compound, symmetry, system, functional, remark, result
La3TbO6, No. 148, -, DFT-r2SCAN, -, volume 17.6 Å³ per atom
Sr3CuMnO6, C2/c, "temperature: 300, mass of: Cu, mass: 300.0", "Boltzmann equation in r2SCAN+U, with Cu's mass set to 300", -, "mean width of the phonons, as a share of their frequency, at 300 K by the Boltzmann equation in r2SCAN+U, with one element's mass changed 2.02 %; share of the lattice thermal conductivity that is tunnelling between modes at 300 K by the Boltzmann equation in r2SCAN+U, with one element's mass changed 7.22 %; share of the heat-carrying phonons' scattering that is by four-phonon collisions at 300 K by the Boltzmann equation in r2SCAN+U, with one element's mass changed 3.2 %; free path beyond which half of the heat is carried at 300 K by the Boltzmann equation in r2SCAN+U, with one element's mass changed 50.1 nm"
In4Se3S, No. 160, "start: r²SCAN, carriers: electrons", G0W0 from r2SCAN, -, "electron mass by G0W0, in the lightest direction 0.14 mₑ; electron mass by G0W0, in the heaviest direction 0.17 mₑ; assured density-of-states mass of the electrons by G0W0 0.15 mₑ; complexity factor of the electrons by G0W0 1; assured complexity factor of the electrons by G0W0 1"
Nb2MoOs, Fm-3m, -, DFT-r2SCAN, -, density 12.03 g/cm³; energy above competing phases -82 meV/atom; cohesive energy 6.97 eV/atom; states at Fermi level 0.33 per eV per atom
MgZnO2, No. 33, "temperature: 300, mass of: Mg, mass: 65.4", "Boltzmann equation in r2SCAN, with Mg's mass set to 65.4", -, "share of the lattice thermal conductivity that is tunnelling between modes at 300 K by the Boltzmann equation in r2SCAN, with one element's mass changed 0.91 %; share of the heat-carrying phonons' scattering that is by four-phonon collisions at 300 K by the Boltzmann equation in r2SCAN, with one element's mass changed 8.0 %; free path beyond which half of the heat is carried at 300 K by the Boltzmann equation in r2SCAN, with one element's mass changed 124.2 nm; lattice thermal conductivity along a at 300 K by the Boltzmann equation in r2SCAN, with one element's mass changed 41.32 W/(m K); lattice thermal conductivity along b at 300 K by the Boltzmann equation in r2SCAN, with one element's mass changed 40.11 W/(m K); lattice thermal conductivity along c at 300 K by the Boltzmann equation in r2SCAN, with one element's mass changed 44.96 W/(m K)"
Ti2VO4, No. 12, temperature: 300, r2SCAN+U, without scattering by spins, lattice thermal conductivity in its best direction at 300 K by the Boltzmann equation in r2SCAN+U 22.12 W/(m K); mean lattice thermal conductivity with one isotope of each element at 300 K by the Boltzmann equation in r2SCAN+U 19.20 W/(m K); lattice thermal conductivity along a at 300 K by the Boltzmann equation in r2SCAN+U 13.91 W/(m K); lattice thermal conductivity along b at 300 K by the Boltzmann equation in r2SCAN+U 20.89 W/(m K); lattice thermal conductivity along c at 300 K by the Boltzmann equation in r2SCAN+U 21.70 W/(m K)
Hf2Zr3N4, No. 164, -, "r2SCAN, intrinsic part, bands filled at 300 K", -, spin Hall conductivity in r2SCAN with the spin along its own flow 101 ħ/e S/cm; spin Hall conductivity in r2SCAN -206 ħ/e S/cm
Mn2Pd5Cu, No. 65, -, DFT-r2SCAN, -, volume 14.4 Å³ per atom
P4Se3, Pnma, -, HSE06+D3, -, net magnetic moment 0.00 μB per atom
InAl2P3, No. 9, -, "Meep, on r2SCAN with the gap of HSE06", -, wire-grid extinction ratio at 193 nm 23.6 dB; wire-grid transmittance at 193 nm 37 %
CsNbTe3, P63mc, -, r2SCAN+rVV10, -, formation energy -0.77 eV per atom
Rb2Mg5Ga3, No. 139, -, DFT-r2SCAN, -, formation energy -0.09 eV per atom